Computed values

When NiFe₂F₆ in C2/m, monoclinic is calculated with r2SCAN+U, the magnetic moment is 0.0 μB per atom.
We ran DFT-r2SCAN on Ca3YBN4 in C2/m and found that its magnetic moment is 0.0 μB per atom.